We ran r2SCAN on r2SCAN+rVV10 geometries on a surface Hf atom (bonded to 3 O and 4 F, and to N of the adsorbate; 2.0 Å below the adsorbate-free surface's top heavy atom) beside intact adsorbed HNMe2 on monoclinic HfO2(-111) fluorinated to 18.3 F atoms/nm² (coverage 0.76 per nm²) (remark: the surface is metastable, as it has a lower form; a bond of the surface opens) and found that its Bader charge of Hf (ground state) is 2.71 e and its Bader charge of Hf (with the core hole, counting its charge) is 2.85 e.